Al–F bond cleavage in Al(CH₃CH(CH₂)CH₃)3F* to give Al(CH₃CH(CH₂)CH₃)3* and F* on the Al-terminated (100) surface of RuAl by r²SCAN+rVV10//rev-vdW-DF2 (remark: the same calculation in rev-vdW-DF2 missed its lab check; only an estimate, as no saddle converged) => activation barrier from the adsorbed reactant 1.96 eV
the reaction Ru(PF2)(PF3)2* → Ru(PF2)(PF3)* + PF3* on Ru(0001) by RPBE//rev-vdW-DF2 (remark: an earlier saddle may be higher) => activation barrier from the adsorbed reactant 0.53 eV